First-principles data

single Co_Ir defect on a site 2.2 Å under the stepped (211) surface of Ir / rev-vdW-DF2 / Δz of Co from the topmost clean-surface atoms (positive outward) -2.28 Å / deviation of the cobalt atom from the regular lattice position 0.04 Å / nearest Co–Ir separation 2.58 Å / net Bader charge of Co 0.44 e / change in the slab's magnetic moment 1.9 μB / largest host-lattice atomic displacement u_max 0.08 Å